Simulation summary

Task: estimate the r²SCAN (our DFT code, on a learned potential's structure) result for a Σ3(112) GB in Ir with P segregated to the large-volume substitutional site.
Answer: specific GB resistivity γ 0.8756 fΩ m²

Q: What does LDA (SIESTA, on a learned potential's structure, single-ζ) give for a Σ11(113) GB in Cu with interstitial C at site 1 and substitutional C at the expanded site?
A: The specific GB resistivity γ is 1.148 fΩ m².

Task: estimate the LDA (SIESTA, unrelaxed, minimal basis) result for a Σ11(113) GB in copper.
Answer: specific GB resistivity γ 0.04782 fΩ m²

Q: What does r²SCAN (our DFT code, on a learned potential's structure) give for a (11-23) GB in Ru (configuration 2) with interstitial S at site 1?
A: The specific GB resistivity γ is 0.6843 fΩ m².

Task: estimate the LDA (CP2K, on a learned potential's structure) result for the Rh Σ5(210) GB with interstitial Si (site 1) and a vacancy (compressed site).
Answer: specific GB resistivity γ 0.7998 fΩ m²

Q: What does LDA (CP2K, on a learned potential's structure) give for a (10-13) grain boundary in Ru, second form?
A: The specific GB resistivity γ is 0.5014 fΩ m².

Q: What does LDA (SIESTA, on a learned potential's structure, basis: double-ζ polarised) give for a Σ11(113) grain boundary in Cu with substitutional S at the loose site?
A: The specific GB resistivity γ is 1.004 fΩ m².

Task: estimate the LDA (SIESTA, on a learned potential's structure, single-ζ) result for a Σ7 twist (0001) grain boundary in Ru with C in hole 1.
Answer: specific GB resistivity γ 0.5693 fΩ m²